DFT results

## cubic Zr2MoIn [Fm-3m], (110) surface
r2SCAN meta-GGA results
remark: on (110), N next to Mo and Zr, H to Zr
barrier to splitting adsorbed NH3 in r2SCAN: 0.56 eV
transition-state energy for splitting NH3 in r2SCAN: -0.629 eV

## L21 Ni2TiSn, (110) surface
r2SCAN meta-GGA results
remark: on (110), N next to Ti, H to Ni and Ti
barrier to splitting adsorbed NH3 in r2SCAN: 0.84 eV
transition-state energy for splitting NH3 in r2SCAN: -0.432 eV

## Fe4CoAl2 [R-3m], (11-20) surface
r2SCAN meta-GGA results
remark: on (11−20), nearest to Fe
barrier to splitting adsorbed NH3 in r2SCAN: 0.96 eV
barrier to splitting gaseous NH3 in r2SCAN: 0.15 eV
transition-state energy for splitting NH3 in r2SCAN: 0.151 eV

## orthorhombic HoGa [Cmcm], (010) surface
r2SCAN meta-GGA results
remark: on (010), N next to Ho, H to Ga and Ho
barrier to splitting adsorbed NH3 in r2SCAN: 0.83 eV
energy of NH3's fragments side by side in r2SCAN: -1.38 eV
transition-state energy for splitting NH3 in r2SCAN: -0.133 eV

## orthorhombic Sr3Cd4Sn4 [Immm], (121) surface
r2SCAN meta-GGA results
remark: on (121), N next to Sr, H to Sn and Sr
barrier to splitting adsorbed NH3 in r2SCAN: 1.31 eV
barrier to splitting gaseous NH3 in r2SCAN: 0.46 eV
energy of NH3's fragments side by side in r2SCAN: -0.40 eV
transition-state energy for splitting NH3 in r2SCAN: 0.461 eV

## orthorhombic Sc4SbS2 [Cmcm], (130) surface
r2SCAN meta-GGA results
remark: on (130), next to Sc
barrier to splitting adsorbed NH3 in r2SCAN: 0.56 eV
energy of NH3's fragments side by side in r2SCAN: -2.15 eV
transition-state energy for splitting NH3 in r2SCAN: -0.504 eV

## CoCu3Al4 [P4/mmm], (104) surface
r2SCAN meta-GGA results
remark: on (104), N next to Al and Co, H to Co
barrier to splitting adsorbed NH3 in r2SCAN: 1.00 eV
barrier to splitting gaseous NH3 in r2SCAN: 0.29 eV
energy of NH3's fragments side by side in r2SCAN: -0.73 eV
transition-state energy for splitting NH3 in r2SCAN: 0.291 eV

## orthorhombic Y3Ga9Al2 [Immm], (001) surface
r2SCAN meta-GGA results
remark: on (001), N next to Y, H to Ga and Y
barrier to splitting adsorbed NH3 in r2SCAN: 1.37 eV
barrier to splitting gaseous NH3 in r2SCAN: 0.29 eV
energy of NH3's fragments side by side in r2SCAN: -0.45 eV
transition-state energy for splitting NH3 in r2SCAN: 0.286 eV

## TiV2N [P4/nmm], (001) surface
r2SCAN meta-GGA results
remark: on (001), N next to Ti, H to N and Ti
barrier to splitting adsorbed NH3 in r2SCAN: 0.96 eV
barrier to splitting gaseous NH3 in r2SCAN: 0.25 eV
transition-state energy for splitting NH3 in r2SCAN: 0.25 eV

## Sc3PS2 [Immm], (103) surface
r2SCAN meta-GGA results
remark: on (103), N next to Sc, H to P and Sc
barrier to splitting adsorbed NH3 in r2SCAN: 1.35 eV
barrier to splitting gaseous NH3 in r2SCAN: 0.47 eV
energy of NH3's fragments side by side in r2SCAN: 0.45 eV
transition-state energy for splitting NH3 in r2SCAN: 0.468 eV

## SmGaSb2 [C2221], (131) surface
r2SCAN meta-GGA results
remark: on the Sm side of (131), N next to Ga and Sm, H to Sb and Sm
barrier to splitting adsorbed NH3 in r2SCAN: 1.19 eV
barrier to splitting gaseous NH3 in r2SCAN: 0.05 eV
energy of NH3's fragments side by side in r2SCAN: -0.56 eV
transition-state energy for splitting NH3 in r2SCAN: 0.049 eV

## Heusler Cu2ZrIn, (110) surface
r2SCAN meta-GGA results
remark: on (110), N next to Zr, H to Cu and Zr
barrier to splitting adsorbed NH3 in r2SCAN: 1.08 eV
energy of NH3's fragments side by side in r2SCAN: -1.69 eV
transition-state energy for splitting NH3 in r2SCAN: -0.269 eV

## tetragonal Sc4TiN5 [I4/mmm], (001) surface
r2SCAN meta-GGA results
remark: on the first side of (001), N next to Sc, H to N and Sc
barrier to splitting adsorbed NH3 in r2SCAN: 0.60 eV
barrier to splitting gaseous NH3 in r2SCAN: 0.01 eV
transition-state energy for splitting NH3 in r2SCAN: 0.005 eV

## AgGeSiP3 [Cm], (001) surface
r2SCAN meta-GGA results
remark: on the GeP side of (001), N next to Ge, H to P
barrier to splitting adsorbed NH3 in r2SCAN: 0.71 eV
energy of NH3's fragments side by side in r2SCAN: -0.64 eV
transition-state energy for splitting NH3 in r2SCAN: -0.054 eV

## TaP [I41md], (001) surface
r2SCAN meta-GGA results
remark: on the Ta side of (001), nearest to Ta
barrier to splitting adsorbed NH3 in r2SCAN: 0.46 eV
transition-state energy for splitting NH3 in r2SCAN: -1.02 eV
energy of NH3's fragments side by side in r2SCAN: -3.08 eV

## hexagonal Nb3VSe6 [P6322], (0001) surface
r2SCAN meta-GGA results
remark: on (0001), N next to V, H to Se
barrier to splitting adsorbed NH3 in r2SCAN: 1.38 eV
energy of NH3's fragments side by side in r2SCAN: -0.42 eV
transition-state energy for splitting NH3 in r2SCAN: -0.091 eV